Simulation summary

Calculations on the reaction O-[C5H13O2Si]* + HfCl4 → O-HfCl3* + [C5H13O2Si]Cl at a full inhibitor layer of trimethoxy(propyl)silane (bound by Si(nPr)(OMe)3 + H* → SiC5H13O2* + CH4O; 2.0 per nm²), less one molecule per cell, on model native oxide of W: a-WO<sub>3</sub>, 4.1 OH nm⁻² (surface cell area 1.46 nm²) with optB88-vdW//r²SCAN+rVV10 (remark: not checked against measurements; one patch of a glass that a learned potential made; the by-product is still bonded) yield an E(intermediate with bound byproduct) − E(separated reactants) of 0.81 eV.
Calculations on bis(ethylcyclopentadienyl)ruthenium adsorbed on a full inhibitor layer of (dimethylamino)dimethyl(3,3,3-trifluoropropyl)silane (bound by SiMe2(C2H4CF3)(NMe2) + H* → SiC5H10F3* + C2H7N; 2.1 per nm²), less one molecule per cell, on amorphous SiO2 with 4.1 OH per nm² (1.45 nm² cell) with rev-vdW-DF2//r²SCAN+rVV10 (remark: not checked against measurements; one patch of a glass that a learned potential made; the slab has a lower form) yield an E<sub>ads</sub> of the molecule (negative = bound) of -1.04 eV.